First-principles data

At the BEEF-vdW on rev-vdW-DF2 geometries level, an ordered monolayer of the phosphonic acid C8H19O3P (R-PO(OH)2 → RPO3H* + ½ H2, R = octyl) on clean Ti(0001) (remark: not checked against measurements; r2SCAN+rVV10's magnetism here may be an artefact; a small difference, which magnifies errors; at one density or more, without spin, though the layer may be magnetic; at one density or more, a packing with broken molecules is lower, so the layer may not last) shows an incremental reaction energy per added molecule (3.85 → 4.49 nm⁻², negative if exothermic) of -3.8 eV.
At the DFT (r2SCAN) level, an O vacancy near the interface of a HfO$_{2}$ and SiO$_{2}$ bilayer on Si(110), HfO$_{2}$ outermost (0.3 Å into the amorphous SiO2 from interface 2, the first interface of SiO2 with HfO2, at a site bonded to 1 Hf + 1 Si, Fermi level at the VBM of Si, against O2 molecules) (remark: one site in one model; not checked against measurements) shows a defect formation energy in charge state 0 of 5.61 eV.